First-principles data

orthorhombic Cd4SnS5 in No. 44 by BEEF-vdW => electron effective mass m* 0.73 m0
trigonal Ag3HF2 in No. 164, lattice parameters set to Na3HF2 values by rev-vdW-DF2 => DOS within ~0.2 eV of EF 0.098 states/eV per atom
BSiPN4 in R3 by r²SCAN+D4 => atomic volume 11.7 Å3/atom
CaZnO2 in I41/amd by DFT (PBEsol) => atomic volume 11.7 Å3/atom
MnFePdGa in F-43m by MACE-MPA-0 (machine-learned potential) => atomic volume 13.6 Å3/atom
tetragonal Zr3Cu2 in No. 139 by DFT (PBEsol) (remark: without LO-TO splitting) => highest optical phonon frequency at Γ 230 cm-1
monoclinic La6As2PSb3 in No. 12 by r2SCAN meta-GGA => calculated VBM–CBM gap 0.00 eV
trigonal Ge3S4Te2 in No. 164 by LDA (VWN) => DOS within ~0.2 eV of EF 0.453 states/eV per atom
InBi in P4/nmm, +0.8% biaxial strain in the (001) plane by DFT (PBEsol) (remark: doubtful) => DOS within ~0.2 eV of EF 0.293 states/eV per atom
InSi5 in P4/mmm by HSE06 hybrid DFT => formation energy 0.55 eV atom⁻¹
rhombohedral RbAlIn2I6 in No. 146 by DFT (PBEsol) => lowest zone-centre optic mode frequency (negative when imaginary) 21.94 cm-1
Si2Se3S in C2 by HSE06 hybrid DFT (remark: doubtful: it includes the strain energy of another functional's geometry) => excess enthalpy over a mechanical mixture of I-42d SiS2 and I-42d SiSe2 5.066 meV per atom
monoclinic Ba2Cu3AgO4 in No. 12, at a pressure of 1.5 GPa by PET-OMat-S (machine-learned potential) => atomic volume 17.2 Å3/atom
orthorhombic Hf2CoN in No. 63, -2.4% uniaxial deformation along [010], cell otherwise fixed by PET-MAD-S 1.6 (machine-learned potential) => strain energy per atom 8.711 meV per atom, uniaxial stress σ (positive in tension) -8.671 GPa
monoclinic TaOCl2Br in No. 12 by HSE06+D3(BJ) => calculated minimum direct band gap 3.826 eV
tetragonal ScTiZr6Cu4 in No. 107, -1.2% biaxial strain parallel to (001) by r²SCAN+SOC => DOS within ~0.4 eV of EF 0.680 states/eV per atom